When BaMnGe (P4/nmm) is calculated with r2SCAN, the shear modulus is 23 GPa and the elastic modulus is 55 GPa. We ran PBEsol on Li₄MgTiGa₂ (P-4m2) and found that its shear modulus is 32 GPa and its elastic modulus is 77 GPa. We ran r2SCAN+rVV10 on GdHBr (R-3m) and found that its shear modulus is 16 GPa and its elastic modulus is 40 GPa. When Mn₄Ni₂Cu₂N (I4/mmm) is calculated with r2SCAN, the shear modulus is 70 GPa and the elastic modulus is 180 GPa.